First-principles data

Task: estimate the G0W0 from r2SCAN (with r2SCAN's spin-orbit coupling added) result for ZnMoTeO6 (space group P21212).
Answer: theoretical lowest direct G₀W₀ quasiparticle gap including SOC 4.91 eV and theoretical energy difference between the lowest direct and fundamental quasiparticle gaps (G₀W₀ including spin–orbit coupling) 0.10 eV

Task: estimate the G0W0 from r2SCAN (with r2SCAN's spin-orbit coupling added) result for BaHgOTe (space group Cmc21).
Answer: theoretical lowest direct G₀W₀ quasiparticle gap including SOC 1.62 eV and theoretical energy difference between the lowest direct and fundamental quasiparticle gaps (G₀W₀ including spin–orbit coupling) 0.00 eV

Task: estimate the G0W0 from r2SCAN (with r2SCAN's spin-orbit coupling added) result for Ba2Bi2O2S3 (space group C2/m).
Answer: theoretical lowest direct G₀W₀ quasiparticle gap including SOC 2.26 eV and theoretical energy difference between the lowest direct and fundamental quasiparticle gaps (G₀W₀ including spin–orbit coupling) 0.07 eV

Task: estimate the G0W0 from r2SCAN (with r2SCAN's spin-orbit coupling added) result for TlSe3Cl (space group P2/c).
Answer: theoretical lowest direct G₀W₀ quasiparticle gap including SOC 2.76 eV and theoretical energy difference between the lowest direct and fundamental quasiparticle gaps (G₀W₀ including spin–orbit coupling) 0.32 eV

Task: estimate the G0W0 from r2SCAN (with r2SCAN's spin-orbit coupling added) result for Li3YBi2Se2S4 (space group C2/m).
Answer: theoretical lowest direct G₀W₀ quasiparticle gap including SOC 2.25 eV and theoretical energy difference between the lowest direct and fundamental quasiparticle gaps (G₀W₀ including spin–orbit coupling) 0.20 eV

Q: What does G0W0 from r2SCAN (with r2SCAN's spin-orbit coupling added) give for CaHfBr6 (space group R-3)?
A: The theoretical lowest direct G₀W₀ quasiparticle gap including SOC is 5.26 eV and the theoretical energy difference between the lowest direct and fundamental quasiparticle gaps (G₀W₀ including spin–orbit coupling) is 0.07 eV.

Q: What does G0W0 from r2SCAN (with r2SCAN's spin-orbit coupling added) give for Ra2Ba2P2O (space group I4/mmm)?
A: The theoretical lowest direct G₀W₀ quasiparticle gap including SOC is 1.47 eV and the theoretical energy difference between the lowest direct and fundamental quasiparticle gaps (G₀W₀ including spin–orbit coupling) is 0.00 eV.

Task: estimate the G0W0 from r2SCAN (with r2SCAN's spin-orbit coupling added) result for 2H-LiNbS2 (space group P63/mmc).
Answer: theoretical lowest direct G₀W₀ quasiparticle gap including SOC 1.99 eV and theoretical energy difference between the lowest direct and fundamental quasiparticle gaps (G₀W₀ including spin–orbit coupling) 0.84 eV

Task: estimate the G0W0 from r2SCAN (with r2SCAN's spin-orbit coupling added) result for RbSnAs (space group P63mc).
Answer: theoretical lowest direct G₀W₀ quasiparticle gap including SOC 1.12 eV and theoretical energy difference between the lowest direct and fundamental quasiparticle gaps (G₀W₀ including spin–orbit coupling) 0.00 eV